First-principles data

- HfWTiO₆ in Imm2, No. 44: PBE (remark: doubtful) net magnetization 0.22 μB per atom